{"compound": "C₇H₃N₂NaO₆", "space_group": "P3₁21", "method": "r2SCAN+rVV10", "C 2p orbital occupancy per atom": 2.5, "barycentre of the filled part of the C 2p band referenced to the valence band edge Ev [eV]": -4.73, "O 2p orbital occupancy per atom": 4.5, "barycentre of the filled part of the O 2p band referenced to the valence band edge Ev [eV]": -3.07, "N 2p orbital occupancy per atom": 1.8, "barycentre of the filled part of the N 2p band referenced to the valence band edge Ev [eV]": -7.82}
{"compound": "LiMgInMo3O12", "space_group": "P-1", "method": "r2SCAN", "O 2p orbital occupancy per atom": 4.8, "barycentre of the filled part of the O 2p band referenced to the valence band edge Ev [eV]": -2.02}
{"compound": "C₄H₁₀INO", "space_group": "P2₁/c", "method": "r2SCAN+rVV10", "N 2p orbital occupancy per atom": 3.3, "barycentre of the filled part of the N 2p band referenced to the valence band edge Ev [eV]": -7.82, "I 5p orbital occupancy per atom": 5.7, "barycentre of the filled part of the I 5p band referenced to the valence band edge Ev [eV]": -0.45}
{"compound": "SrSn(PO₄)₂", "space_group": "P3̄", "method": "r2SCAN", "O 2p orbital occupancy per atom": 5.1, "barycentre of the filled part of the O 2p band referenced to the valence band edge Ev [eV]": -2.69}
{"compound": "Mg₂Co₅GeB₂", "space_group": "P4/mbm", "method": "r2SCAN", "Co 3d orbital occupancy per atom": 8.0, "centre of gravity of the occupied Co 3d states with respect to the Fermi energy [eV]": -1.89, "Ge 4s orbital occupancy per atom": 1.4, "centre of gravity of the occupied Ge 4s states with respect to the Fermi energy [eV]": -9.82, "Ge 4p orbital occupancy per atom": 3.2, "centre of gravity of the occupied Ge 4p states with respect to the Fermi energy [eV]": -4.42}
{"compound": "Y₉Mg₄Ru", "space_group": "P6₃/mmc", "method": "r2SCAN", "Y 4d orbital occupancy per atom": 2.1, "centre of gravity of the occupied Y 4d states with respect to the Fermi energy [eV]": -1.12, "Ru 4d orbital occupancy per atom": 7.6, "centre of gravity of the occupied Ru 4d states with respect to the Fermi energy [eV]": -2.19}
{"compound": "Ta₃WMo₈", "space_group": "Immm", "method": "r2SCAN", "Ta 5d orbital occupancy per atom": 3.9, "centre of gravity of the occupied Ta 5d states with respect to the Fermi energy [eV]": -2.53, "W 5d orbital occupancy per atom": 4.8, "centre of gravity of the occupied W 5d states with respect to the Fermi energy [eV]": -2.81, "Mo 4d orbital occupancy per atom": 5.2, "centre of gravity of the occupied Mo 4d states with respect to the Fermi energy [eV]": -2.61}
{"compound": "Cu₆Zn₃Sn₃Se₄S₈", "space_group": "Cm", "method": "r2SCAN", "Cu 3d orbital occupancy per atom": 9.8, "barycentre of the filled part of the Cu 3d band referenced to the valence band edge Ev [eV]": -1.94, "Zn 3d orbital occupancy per atom": 10, "barycentre of the filled part of the Zn 3d band referenced to the valence band edge Ev [eV]": -7.46, "Sn 5s orbital occupancy per atom": 1.3, "barycentre of the filled part of the Sn 5s band referenced to the valence band edge Ev [eV]": -9.03}
{"compound": "Y₃Pd₂Au₃", "space_group": "P6̄2m", "method": "r2SCAN", "Y 4d orbital occupancy per atom": 2.0, "centre of gravity of the occupied Y 4d states with respect to the Fermi energy [eV]": -2.89, "Pd 4d orbital occupancy per atom": 9.3, "centre of gravity of the occupied Pd 4d states with respect to the Fermi energy [eV]": -3.52, "Au 5d orbital occupancy per atom": 9.6, "centre of gravity of the occupied Au 5d states with respect to the Fermi energy [eV]": -4.89}
{"compound": "KSrHgI₅", "space_group": "C2/c", "method": "r2SCAN+rVV10", "K 3p orbital occupancy per atom": 6.0, "barycentre of the filled part of the K 3p band referenced to the valence band edge Ev [eV]": -12.97, "Hg 5d orbital occupancy per atom": 10, "barycentre of the filled part of the Hg 5d band referenced to the valence band edge Ev [eV]": -5.97, "I 5p orbital occupancy per atom": 5.6, "barycentre of the filled part of the I 5p band referenced to the valence band edge Ev [eV]": -1.16}
{"compound": "Y₂Ni₃Ge", "space_group": "R3̄m", "method": "r2SCAN", "Ge 4p orbital occupancy per atom": 3.1, "centre of gravity of the occupied Ge 4p states with respect to the Fermi energy [eV]": -3.69}
{"compound": "HfVI₆", "space_group": "P3̄1m", "method": "r2SCAN+U+rVV10", "Hf 5d orbital occupancy per atom": 2.7, "V 3d orbital occupancy per atom": 3.7, "barycentre of the filled part of the V 3d band referenced to the valence band edge Ev [eV]": -0.82, "I 5p orbital occupancy per atom": 5.3, "barycentre of the filled part of the I 5p band referenced to the valence band edge Ev [eV]": -2.05}
{"compound": "Pd2Cu3Zn3", "space_group": "Pmmm", "method": "r2SCAN", "Pd 4d orbital occupancy per atom": 9.5, "centre of gravity of the occupied Pd 4d states with respect to the Fermi energy [eV]": -3.59, "Cu 3d orbital occupancy per atom": 9.8, "centre of gravity of the occupied Cu 3d states with respect to the Fermi energy [eV]": -3.09, "Zn 3d orbital occupancy per atom": 10, "centre of gravity of the occupied Zn 3d states with respect to the Fermi energy [eV]": -7.72}
{"compound": "KBaVCl₆", "space_group": "P3̄1c", "method": "r2SCAN+U+rVV10", "Cl 3p orbital occupancy per atom": 5.6, "barycentre of the filled part of the Cl 3p band referenced to the valence band edge Ev [eV]": -2.12}
{"compound": "ScZrCoGe₂", "space_group": "C2/m", "method": "r2SCAN", "Ge 4s orbital occupancy per atom": 1.4, "centre of gravity of the occupied Ge 4s states with respect to the Fermi energy [eV]": -9.19, "Ge 4p orbital occupancy per atom": 3.1, "centre of gravity of the occupied Ge 4p states with respect to the Fermi energy [eV]": -3.25}
{"compound": "C₃H₁₄FInN₂O₆P₂", "space_group": "P1̄", "method": "r2SCAN+rVV10", "In 5p orbital occupancy per atom": 0.7, "barycentre of the filled part of the In 5p band referenced to the valence band edge Ev [eV]": -4.14, "C 2p orbital occupancy per atom": 3.0, "barycentre of the filled part of the C 2p band referenced to the valence band edge Ev [eV]": -4.22, "P 3p orbital occupancy per atom": 1.5, "barycentre of the filled part of the P 3p band referenced to the valence band edge Ev [eV]": -4.74}